DFT results

reaction Ru(C2H5)Cp(CO)2(g) + 7 (CH3)2NNH2(g) → Ru(s) + 7 CH3NCH2(g) + 7 HCN(g) + 2 CO(g) + 12 H2(g) / ωB97M(2) with measured sublimation enthalpies (remark: the same calculation in ωB97M-V missed its lab check) / reaction enthalpy at 298 K 10.50 eV
overall reaction MoI4(g) + 2 HCHO(g) → Mo(s) + 2 CO(g) + 4 HI(g) / CCSD(T) with measured sublimation enthalpies / reaction enthalpy at 298 K 0.01 eV